First-principles data

crystal & symmetry & case & method & remark & result \\
\hline
Pd2AgCu3 & P4/mmm & (101) surface, 5.7 Å film & HSE06 & - & electronic density of states near the Fermi level (within about 0.2 eV) 0.203 states/eV per atom \\
Nb$_{10}$Ga$_{3}$Sn$_{3}$ & P1 & neutral missing Nb atom (site 5 of 6), 32-atom cell, from the pure elements & r2SCAN+SOC & doubtful: it includes the strain energy of another functional's geometry & ΔE$_{f}$ 1.84 eV \\
PdGaO2 & P63/mmc & neutral H interstitial, 32-atom cell & PBEsol+DMFT & - & largest lasting magnetic moment of any d shell in the paramagnetic regime 0.151 μ_B; largest equal-time local magnetic moment of any d shell 0.920 μ_B \\
MgVF$_{6}$ & R-3 & neutral missing Mg atom, 32-atom cell & PBEsol & - & electronic density of states near the Fermi level (within about 0.4 eV) 0.308 states/eV per atom; spin polarization around the Fermi energy 93.39 %; total magnetization of the cell 2 μ_B; largest single-site spin moment (m$_{max}$) 0.730 μ_B \\
Cd$_{2}$GeSe$_{4}$ & I-42m & - & PET-MAD-S 1.6 (machine-learned potential) & - & min. optical phonon freq. at Γ (imag. as negative) 54.56 cm-1 \\
V$_{6}$RhSi & Pm-3 & Ga substituting for Si, 1 in 4 & r²SCAN & - & electronic density of states near the Fermi level (within about 0.4 eV) 1.040 states/eV per atom \\
CaAg$_{2}$ZnF$_{8}$ & C2/m & (010) slab, 3.4 Å film & LDA & doubtful: it includes the strain energy of another functional's geometry & specific surface energy 0.45 J m⁻² \\
Hf2Rh2Au & P4/mbm & - & PBEsol & - & volume 17.3 Å³/atom \\
Y2SiSe & I41/amd & (001) surface, 8.6 Å film & MACE-MPA-0 (machine-learned potential) & - & specific surface energy 0.75 J m⁻² \\
Co$_{2}$GaAl & Fm-3m & (110) slab, 8.0 Å film & PBEsol & - & mean nearest-neighbour (NN) spacing 2.413 angstrom; geometric slab thickness excluding atomic radii 6.323 angstrom; shortest interatomic distance d$_{min}$ 2.374 angstrom \\
FeSeS & P213 & - & HSE06 & - & formation energy per atom -0.32 eV/atom \\
BaMnZnF6 & P312 & - & HSE06 & - & calculated width of the largest electronic gap close to E$_{F}$ 4.717 eV; calculated ε(lowest unoccupied) − ε(highest occupied) 4.717 eV; largest single-site spin moment (m$_{max}$) 4.642 μ_B \\
La$_{2}$AgCu$_{3}$Al$_{4}$ & P-4m2 & neutral La-on-Cu antisite (4-fold site), 30-atom cell, from the pure elements & PET-OMAD-S (machine-learned potential) & - & ΔE$_{f}$ 0.53 eV \\
RbAgH$_{2}$Br$_{4}$ & I222 & (100) slab, 9.2 Å film & HSE06 & - & calculated lowest direct band-gap energy E$_{dir}$ 3.517 eV \\
Ga$_{4}$NAs$_{2}$Sb & I-4 & O substituting for N, 1 in 4 & SevenNet-0+D3(BJ) (machine-learned potential) & - & substitutional energy -2.18 eV \\
Hf2TiMoSi2 & P21/m & - & r²SCAN & - & volume 16.8 Å³/atom \\
BeSe & P4/nmm & neutral H interstitial, 64-atom cell & r2SCAN+D3(BJ) & - & total magnetization of the cell 1 μ_B \\
Ti$_{2}$AgAl$_{3}$ & P3m1 & Mn substituting for Ti (site 2 of 2), 1 in 8 & SevenNet-0 (machine-learned potential) & - & substitutional energy 0.18 eV \\
GdPt$_{2}$Ge$_{2}$ & P4/nmm & - & TM & - & electronic density of states near the Fermi level (within about 0.4 eV) 0.567 states/eV per atom; spin polarization around the Fermi energy -13.54 %; largest single-site spin moment (m$_{max}$) 6.796 μ_B \\
Y4CSn2 & I4/mmm & - & r2SCAN+rVV10 & - & volume 25.9 Å³/atom \\
Mg2Sc2Pd3Pt9 & I4/mmm & - & r2SCAN+SOC & - & calculated band gap 0.00 eV \\
La$_{3}$Fe$_{2}$N$_{3}$P$_{2}$ & I4/mmm & (100) slab, 5.6 Å film & HSE06 & doubtful: the cells may differ in a second way, such as a distortion that only some of them made, so their differences needn't come from the stated change & electron work function 2.71 eV \\
Sc$_{2}$Pd$_{8}$Te & P4/mmm & - & TM & - & electronic density of states near the Fermi level (within about 0.4 eV) 0.310 states/eV per atom \\
YCuS$_{2}$ & P3m1 & - & vdW-DF-cx & doubtful: it includes the strain energy of another functional's geometry & formation energy per atom -1.54 eV/atom \\
Fe3Si4 & C2/m & - & PBEsol & - & min. optical phonon freq. at Γ (imag. as negative) 110.3 cm-1 \\
V$_{3}$Pd$_{4}$ & Cmmm & - & SCAN+rVV10 & - & electronic density of states near the Fermi level (within about 0.4 eV) 0.850 states/eV per atom \\
NbTi5C6 & P-3m1 & neutral O interstitial, 48-atom cell, from the pure elements & r²SCAN & - & ΔE$_{f}$ 2.16 eV \\
Fe$_{4}$ZnGa & C2/m & (100) slab, 7.0 Å film & r²SCAN & doubtful: the cells may differ in a second way, such as a distortion that only some of them made, so their differences needn't come from the stated change & magnetic moment 1.70 μ_B/atom \\
SiGe & C2/m & (001) slab, 20.1 Å film, hydrogen-capped & r²SCAN & doubtful: the cell's symmetry or starting geometry may have kept it from a lower structure & electron affinity 3.65 eV \\
In$_{2}$GaAl$_{5}$N$_{8}$ & Cm & neutral Ga-on-In antisite (site 1 of 2), 32-atom cell, from the pure elements & PBEsol & - & ΔE$_{f}$ -1.46 eV \\
Y$_{2}$ScInN$_{4}$ & Pmm2 & Cd substituting for In, 1 in 4 & r2SCAN+D3(BJ)-ATM & doubtful: the moment doesn't fit the electron count, so bands are partly filled on this k-mesh & total magnetization of the cell 0.639 μ_B; largest single-site spin moment (m$_{max}$) 0.114 μ_B \\
In2MnZr2S6 & C2/m & - & HSE06 & not the ground state & largest single-site spin moment (m$_{max}$) 4.548 μ_B \\